Simulation summary

| Compound | System | Functional | Remark | Adsorption energy (negative if bound) [eV] |
|---|---|---|---|---|
| α-quartz SiO2(0001) (9.7 geminal silanols per nm²) with adsorbed TiBr4 | coverage 0.70 per nm², intact | r2SCAN+rVV10 | this method missed its lab check | -0.67 |
| EtSH adsorbed on Si(100)-(2×1), with one F on each dimer atom | coverage 0.85 per nm², intact | r2SCAN+rVV10 | not checked against measurements | -0.46 |
| CHF3(ads) on bare α-phase Al2O3(0001) | coverage 0.73 per nm², intact | HSE06-D3//r2SCAN+rVV10 | not checked against measurements | -0.73 |
| adsorbed CF3COOH on a fluorinated monoclinic HfO2 (-111) surface carrying 18.3 F atoms per nm² | coverage 0.76 per nm², intact | HSE06-D3//r2SCAN+rVV10 | not checked against measurements; the surface is metastable, as it has a lower form; a bond of the surface opens | -1.17 |